crystal & symmetry & case & functional & remark & result \\
\hline
gas-phase reaction SiCl(CH3)3 + Si(OH)(NH2)3 → Si(CH3)3(OSi(NH2)3) + HCl & - & second reactant: a molecular model of a silanol on nitride; surface modeled: silicon nitride & ωB97X-D3(BJ) & - & S(products) − S(reactants) at 298 K and 1 bar -28.0 J/(mol K); zero-point energy correction to the reaction enthalpy -9.3 kJ/mol \\
gaseous TaFCl2⁻ & - & doublet, anion of: dichlorofluorotantalum & ωB97X-D3(BJ) & - & mode 1 harmonic frequency (6 modes sorted low to high) 40 1/cm; mode 2 harmonic frequency (6 modes sorted low to high) 63 1/cm; mode 3 harmonic frequency (6 modes sorted low to high) 116 1/cm; mode 4 harmonic frequency (6 modes sorted low to high) 317 1/cm; mode 5 harmonic frequency (6 modes sorted low to high) 336 1/cm; mode 6 harmonic frequency (6 modes sorted low to high) 632 1/cm \\
isolated neutral Be–P atom pair & - & pair energy minus the sum of the isolated-atom energies, lowest state found & scalar-relativistic LDA & not checked against measurements & interatomic potential at 1.3 Å 4.730 eV; interatomic potential at 1.4 Å 2.142 eV; interatomic potential at 1.5 Å 0.161 eV; interatomic potential at 1.6 Å -1.064 eV; interatomic potential at 1.8 Å -2.082 eV \\
Mo & Im-3m & free-standing 0.89 nm thick (110) film, 4 atomic layers, 300 K, current along [1-1-1] & r2SCAN & not checked against measurements & width-normalised Sharvin conductance G$_{Sh}$/W 18.3 G₀/nm; ballistic Landauer conductance per cross-sectional area G/A 1.59 ×10¹⁵ S/m²; area-normalized ballistic conductance relative to bulk 1.32; relative conductivity σ/σ$_{bulk}$ (constant-τ approximation, same τ for both) 1.07 \\